DFT results

r2SCAN on HSE06 geometries run on zinc-blende GaAs (F-43m), Si on Ga's site next to a vacancy of Ga, charge 0, spin 1, about C1 symmetry (remark: the ground state is unsure) finished: total net spin on arsenic atoms = 1.74 electrons, total net spin on gallium atoms = 0.25 electrons, total net spin on silicon atoms = 0.01 electrons
r2SCAN on HSE06 geometries run on 4H-silicon carbide (P63mc), complex formed by As at the Si position and Mg at the Si position, 4H, q = 0, S = 1/2, Si(k)–Si(k) sites, approx. C1 symmetry finished: total net spin on arsenic atoms = 0.00 electrons, total net spin on carbon atoms = 0.92 electrons, total net spin on magnesium atoms = 0.05 electrons, total net spin on silicon atoms = 0.03 electrons
DD-PBE0 on HSE06 geometries run on rutile germania (P42/mnm), complex formed by As at the Ge position and a Ge vacancy defect, -2 charge state, S = 1/2, symmetry close to C1 finished: total net spin on arsenic atoms = 0.00 electrons, total net spin on germanium atoms = -0.02 electrons, total net spin on oxygen atoms = 1.02 electrons